r2SCAN+D3(BJ) run on Al1 In3 Se4 in P1, #1 (remark: doubtful: the cell and its end members may not have kept one structure) finished: mixing energy relative to InSe and AlSe in the C2/m structure = -2.978 meV atom⁻¹
rVV10 run on Al3 In1 Se4 in P1, #1 (remark: doubtful: the cell and its end members may not have kept one structure) finished: mixing energy relative to InSe and AlSe in the C2/m structure = 1.901 meV atom⁻¹